Simulation summary

compound  case  functional  remark  result
low-density amorphous structure of InGaZnO4 at 5.53 grams per cubic centimetre  Zn atom (bonded to 4 O; 2.68 Å from the defect) at an O vacancy holding two H (charge +2; as one H on metal and a hydroxyl; the missing O was bonded to 2 In and 1 Zn; nearest metals In at 2.1 Å, In at 2.1 Å, Zn at 2.6 Å, Zn at 3.6 Å and Zn at 3.6 Å)  DFT (r2SCAN)  not checked against measurements; a learned potential made the glass; without the cell's charged background, about 0.2 eV higher per unit of positive charge; with the core hole its sign may differ  initial-state Zn 1s binding-energy shift (relative to its element's mean in the defect-free film) 0.52 eV; initial-state Zn 1s binding-energy shift (relative to the same atom without the defect) 0.15 eV
In-Zn-O in the amorphous phase (In:Zn at. ratio 1:3)  Zn atom (bonded to 5 O; 3.60 Å from the defect) at an O vacancy holding one H (charge +1; as H on metal; the missing O was bonded to 1 In and 3 Zn; nearest metals Zn at 1.9 Å, In at 2.1 Å, Zn at 2.3 Å, Zn at 2.8 Å and Zn at 3.2 Å)  DFT (r2SCAN)  not checked against measurements; a learned potential made the glass; without the cell's charged background, about 0.2 eV higher per unit of positive charge; with the core hole its sign may differ  initial-state Zn 1s binding-energy shift (relative to its element's mean in the defect-free film) -0.25 eV; initial-state Zn 1s binding-energy shift (relative to the same atom without the defect) -0.08 eV
In-Zn-O in the amorphous phase (In:Zn at. ratio 1:1)  Zn atom (bonded to 4 O; 3.23 Å from the defect) at an O vacancy holding one H (charge -1; as H on metal; the missing O was bonded to 2 In and 1 Zn; nearest metals In at 1.6 Å, In at 1.8 Å, Zn at 2.3 Å, In at 3.2 Å and In at 3.3 Å)  DFT (r2SCAN)  not checked against measurements; a learned potential made the glass; the structure isn't a minimum in HSE06; it may ionize in a larger cell; metals trap two of the electrons, and in HSE06 such forms are almost never as stable as charge +1; without the cell's charged background, about 0.2 eV higher per unit of positive charge; with the core hole its sign may differ  initial-state Zn 1s binding-energy shift (relative to its element's mean in the defect-free film) 0.06 eV; initial-state Zn 1s binding-energy shift (relative to the same atom without the defect) 0.16 eV
amorphous 1:1:2 indium-gallium-zinc oxide  Zn atom (bonded to 3 O; 3.46 Å from the defect) at an O vacancy holding two H (charge +2; as one H on metal and a hydroxyl; the missing O was bonded to 1 In, 1 Ga and 2 Zn; nearest metals In at 2.0 Å, Zn at 2.2 Å, Zn at 2.4 Å, Ga at 2.6 Å and Zn at 3.5 Å)  DFT (r2SCAN)  not checked against measurements; a learned potential made the glass; includes a lasting rearrangement of the glass; without the cell's charged background, about 0.2 eV higher per unit of positive charge; with the core hole its sign may differ  initial-state Zn 1s binding-energy shift (relative to its element's mean in the defect-free film) 0.50 eV; initial-state Zn 1s binding-energy shift (relative to the same atom without the defect) -0.36 eV
amorphous 1:1:4 indium-gallium-zinc oxide  Zn atom (with a share of the trapped electrons; neighbours O at 1.91, 1.99 and 2.10 Å; nearest metal Zn at 2.42 Å; 1.83 Å from the defect) at an O vacancy (charge 0; the missing O was bonded to 1 In and 3 Zn; nearest metals Zn at 1.5 Å, Zn at 1.7 Å, Zn at 1.8 Å, In at 2.3 Å and Zn at 3.3 Å)  DFT (r2SCAN)  not checked against measurements; a learned potential made the glass; with the core hole its sign may differ  initial-state Zn 1s binding-energy shift (relative to its element's mean in the defect-free film) 0.80 eV; initial-state Zn 1s binding-energy shift (relative to the same atom without the defect) 1.07 eV
amorphous 2:3:1 indium-gallium-zinc oxide  Zn atom (bonded to 4 O; 2.12 Å from the defect) at an O vacancy (charge +2; the missing O was bonded to 2 In, 1 Ga and 1 Zn; nearest metals Ga at 1.7 Å, Zn at 2.1 Å, In at 2.4 Å, In at 2.5 Å and In at 3.5 Å)  DFT (r2SCAN)  not checked against measurements; a learned potential made the glass; includes a lasting rearrangement of the glass; without the cell's charged background, about 0.2 eV higher per unit of positive charge; with the core hole its sign may differ  initial-state Zn 1s binding-energy shift (relative to its element's mean in the defect-free film) 0.25 eV; initial-state Zn 1s binding-energy shift (relative to the same atom without the defect) -0.03 eV
amorphous In-Zn oxide (In:Zn = 1:2)  Zn atom (bonded to 5 O; 2.86 Å from the defect) at an O vacancy (charge 0; the missing O was bonded to 4 In; nearest metals In at 1.7 Å, In at 1.8 Å, In at 2.5 Å, Zn at 2.9 Å and In at 2.9 Å)  DFT (r2SCAN)  not checked against measurements; a learned potential made the glass; includes a lasting rearrangement of the glass; with the core hole its sign may differ  initial-state Zn 1s binding-energy shift (relative to its element's mean in the defect-free film) -0.05 eV; initial-state Zn 1s binding-energy shift (relative to the same atom without the defect) 0.08 eV
amorphous 5:1:6 indium-gallium-zinc oxide  Zn atom (bonded to 4 O; 3.66 Å from the defect) at interstitial H (charge +1; as a hydroxyl; nearest metals Zn at 2.5 Å, Zn at 2.6 Å, In at 2.6 Å, In at 2.6 Å and In at 2.8 Å)  DFT (r2SCAN)  not checked against measurements; a learned potential made the glass; without the cell's charged background, about 0.2 eV higher per unit of positive charge; with the core hole its sign may differ  initial-state Zn 1s binding-energy shift (relative to its element's mean in the defect-free film) 0.23 eV; initial-state Zn 1s binding-energy shift (relative to the same atom without the defect) 0.00 eV
amorphous Ga-Zn oxide (Ga:Zn = 1:2)  Zn atom (neighbours O at 1.91, 1.92, 1.95 and 2.12 Å; nearest metal Zn at 2.75 Å), defect-free, quenched sample 2  DFT (r2SCAN)  not checked against measurements; a learned potential made the glass  initial-state Zn 1s binding-energy shift (relative to its element's mean in the defect-free film) 0.05 eV
amorphous 2:2:1 indium-gallium-zinc oxide  Zn atom (bonded to 4 O; 3.14 Å from the defect) at interstitial H (charge +1; as a hydroxyl; nearest metals In at 2.6 Å, In at 2.8 Å, In at 2.9 Å, In at 3.0 Å and Ga at 3.1 Å)  DFT (r2SCAN)  not checked against measurements; a learned potential made the glass; without the cell's charged background, about 0.2 eV higher per unit of positive charge; with the core hole its sign may differ  initial-state Zn 1s binding-energy shift (relative to its element's mean in the defect-free film) 0.47 eV; initial-state Zn 1s binding-energy shift (relative to the same atom without the defect) 0.11 eV
amorphous 5:1:3 indium-gallium-zinc oxide  Zn atom (bonded to 4 O; 3.62 Å from the defect) at interstitial H (charge -1; as a hydroxyl; nearest metals Zn at 2.4 Å, Zn at 2.5 Å, In at 2.5 Å, In at 2.9 Å and In at 3.3 Å)  DFT (r2SCAN)  not checked against measurements; a learned potential made the glass; it may ionize in a larger cell; metals trap two of the electrons, and in HSE06 such forms are almost never as stable as charge +1; includes a lasting rearrangement of the glass; without the cell's charged background, about 0.2 eV higher per unit of positive charge; with the core hole its sign may differ  initial-state Zn 1s binding-energy shift (relative to its element's mean in the defect-free film) -0.10 eV; initial-state Zn 1s binding-energy shift (relative to the same atom without the defect) -0.75 eV
amorphous 2:1:1 indium-gallium-zinc oxide  Zn atom (neighbours O at 1.90, 1.95 and 2.02 Å; H at 1.68 Å; nearest metal Zn at 2.63 Å; 1.68 Å from the defect) at interstitial H (charge -1; as H on metal; nearest metals Zn at 1.7 Å, Zn at 1.7 Å, In at 2.5 Å, Ga at 3.0 Å and Zn at 3.2 Å)  DFT (r2SCAN)  not checked against measurements; a learned potential made the glass; usually not the lowest form at this charge; without the cell's charged background, about 0.2 eV higher per unit of positive charge; with the core hole its sign may differ  initial-state Zn 1s binding-energy shift (relative to its element's mean in the defect-free film) -0.25 eV; initial-state Zn 1s binding-energy shift (relative to the same atom without the defect) -0.14 eV
In-Zn-O in the amorphous phase (In:Zn at. ratio 1:5)  Zn atom (bonded to 4 O; 3.71 Å from the defect) at an O vacancy (charge 0; the missing O was bonded to 4 Zn; nearest metals Zn at 1.7 Å, Zn at 1.9 Å, Zn at 2.1 Å, Zn at 2.8 Å and Zn at 2.9 Å)  DFT (r2SCAN)  not checked against measurements; a learned potential made the glass; it may ionize in a larger cell; with the core hole its sign may differ  initial-state Zn 1s binding-energy shift (relative to its element's mean in the defect-free film) -0.43 eV; initial-state Zn 1s binding-energy shift (relative to the same atom without the defect) -0.01 eV
In-Zn-O in the amorphous phase (In:Zn at. ratio 2:1)  Zn atom (bonded to 4 O; 3.39 Å from the defect) at interstitial H (charge -1; as H on metal; nearest metals In at 1.8 Å, In at 2.1 Å, In at 2.7 Å, Zn at 3.1 Å and Zn at 3.4 Å)  DFT (r2SCAN)  not checked against measurements; a learned potential made the glass; usually not the lowest form at this charge; without the cell's charged background, about 0.2 eV higher per unit of positive charge; with the core hole its sign may differ  initial-state Zn 1s binding-energy shift (relative to its element's mean in the defect-free film) 0.39 eV; initial-state Zn 1s binding-energy shift (relative to the same atom without the defect) 0.11 eV
amorphous In-Ga-Zn oxide (In:Ga:Zn = 1:3:6)  Zn atom (bonded to 3 O and 1 H; to 4 O without the defect; 1.70 Å from the defect) at interstitial H (charge -1; as H on metal; nearest metals Zn at 1.7 Å, Zn at 1.7 Å, Ga at 2.6 Å, Zn at 2.7 Å and Ga at 3.0 Å)  DFT (r2SCAN)  not checked against measurements; a learned potential made the glass; usually not the lowest form at this charge; without the cell's charged background, about 0.2 eV higher per unit of positive charge; with the core hole its sign may differ  initial-state Zn 1s binding-energy shift (relative to its element's mean in the defect-free film) 0.19 eV; initial-state Zn 1s binding-energy shift (relative to the same atom without the defect) -0.16 eV
amorphous 4:2:3 indium-gallium-zinc oxide  Zn atom (neighbours O at 1.92, 1.98, 2.13 and 2.29 Å; H at 1.69 Å; nearest metal Ga at 2.99 Å; 1.69 Å from the defect) at interstitial H (charge -1; as H on metal; nearest metals Zn at 1.7 Å, In at 2.0 Å, Ga at 2.5 Å, Zn at 3.0 Å and In at 3.1 Å)  DFT (r2SCAN)  not checked against measurements; a learned potential made the glass; usually not the lowest form at this charge; includes a lasting rearrangement of the glass; without the cell's charged background, about 0.2 eV higher per unit of positive charge; with the core hole its sign may differ  initial-state Zn 1s binding-energy shift (relative to its element's mean in the defect-free film) 0.21 eV; initial-state Zn 1s binding-energy shift (relative to the same atom without the defect) -0.09 eV